DFT results

cleavage of the Si–N bond in the silicon nitride model cluster Si(OH)2F-NHSiH3 by aqueous OH⁻ in the presence of N(CH3)4⁺, 3 further explicit waters, etchant at 1 mol/L, its parts already together, associative path; ωB97M-V/C-PCM//B3LYP-D4 (remark: this method missed its lab check); G_rel of the 4th TS (Si–N bond-breaking step, 25 °C, separated reactants as reference): -10.3 kJ mol⁻¹; Gibbs free energy of the product complex relative to the separated reactants at 25 °C: -56.4 kJ mol⁻¹
NH3-assisted hydrolysis of the Si–N bond in the silicon nitride cluster model Si(NH2)F2-N(SiH3)2 in aqueous solution, 3 further explicit waters, etchant at 1 mol/L, associative path; ωB97M-V/SMD//B3LYP-D4 (remark: this method missed its lab check); free energy ΔG at 25 °C of transition state 4 (formation of the Si-O bond) relative to the free reactants: 2.0 kJ mol⁻¹; relative Gibbs energy of intermediate 4 (adduct, 25 °C, separated reactants taken as zero): -19.7 kJ mol⁻¹; Gibbs free energy at 25 °C of adduct intermediate Int5 referenced to the infinitely separated reactants: -35.4 kJ mol⁻¹; ΔG_TS6 relative to the separated reactants, H-transfer step, 25 °C: -6.9 kJ mol⁻¹; free-energy change for forming the sixth intermediate (adduct) from the separated reactants at 25 °C: -19.6 kJ mol⁻¹; Gibbs energy of the seventh transition state relative to the separated reactants, Si-N breaks, 25 °C: -11.1 kJ mol⁻¹
the aqueous cleavage of the Si-N bond of Si(NHSiH3)2F-NHSiH3 (a cluster model of silicon nitride) by water (helped by acetic acid), 3 further explicit waters, etchant at 1 mol/L, associative path; ωB97M-V/SMD//B3LYP-D4 (remark: this method missed its lab check); G_rel of the 4th TS (Si–N bond-breaking step, 25 °C, separated reactants as reference): 13.8 kJ mol⁻¹; Gibbs free energy of the product complex relative to the separated reactants at 25 °C: -3.7 kJ mol⁻¹
aqueous W-O scission with H3PO4 as the etching species (WO2(OH)-OWO2OH cluster for WO3), 4 further explicit waters, etchant at 1 mol/L, a path on which the metal first binds the new group; ωB97M-V/SMD//B3LYP-D4 (remark: this method missed its lab check; includes the metal's uptake of water; the metal may hold too few waters; forms with a further bridge, which can be much lower, were left out); G_rel of the 4th TS (W–O bond-breaking step, 25 °C, separated reactants as reference): -11.8 kJ mol⁻¹; Gibbs free energy of the product complex relative to the separated reactants at 25 °C: -35.1 kJ mol⁻¹